With LAK, we obtain for In3AlB2P6 (space group Cm) (at 2.5 GPa) a calculated minimum direct energy gap of 0.527 eV.
Calculations on orthorhombic SnSi5 (space group Imm2, #44) with GW (G0W0 from PBE) yield a calculated band gap of 0.80 eV.
With AM05, we obtain for monoclinic ordered Mg0.25Hg0.75O (space group Pm, #6) (remark: doubtful: it includes the strain energy of another functional's geometry) an E_f of -0.74 eV atom⁻¹.
With rev-vdW-DF2, we obtain for LiAlO2 (space group P4mm) (on the lattice of LiGaO2) a m_e* of 0.35 m_0.